Calculated properties

formula  symmetry  method  result
Fe5 Ga3  Cmmm  r²SCAN  largest site-resolved magnetic moment 2.78 μ_B; magnetization 1.50 T; absolute value of the spin polarization at EF 12 %; energy change from FM to the most stable non-FM ordering 74 meV per magnetic atom
Ni9 O10 Zn1  P-1  r2SCAN+U  largest site-resolved magnetic moment 1.67 μ_B; magnetization 0.13 T; energy change from FM to the most stable non-FM ordering -96 meV per magnetic atom